Computed values

When Ni3Al2Si in No. 65 is calculated with r²SCAN, the interband ε2 (3 eV) is 13 and the interband ε2 (5 eV) is 12.
We ran r²SCAN on La2VAgN in No. 123 and found that its interband ε2 (3 eV) is 6.9 and its interband ε2 (5 eV) is 6.6.